Computed values

At the hybrid DFT (HSE06) level, Zn_Ni (next to 3 Ga, 1 La, 3 Ni and 3 Y) in LaYNi4Ga2 intermetallic (space group P-6m2) (site fraction 1/16) shows a density of states N(E) averaged over approximately EF ± 0.4 eV of 0.454 states/eV per atom. According to DFT (PBEsol), Zn_V (12-fold site) in vanadium boride V3B2 (space group P4/mbm) (site fraction 1/18) has a density of states N(E) averaged over approximately EF ± 0.4 eV of 0.421 states/eV per atom. According to WC, neutral P_Pd (10-fold site) in yttrium palladium phosphide Y2Pd6P3 (space group P31m) (33 atoms/cell) has a density of states N(E) averaged over approximately EF ± 0.4 eV of 0.419 states/eV per atom. According to hybrid DFT (HSE06), Fe3Co5Pt intermetallic (space group Imm2) has a density of states N(E) averaged over approximately EF ± 0.4 eV of 0.376 states/eV per atom, a near-EF spin polarization of -48.76 % and a maximum local spin moment of 3.223 Bohr magnetons.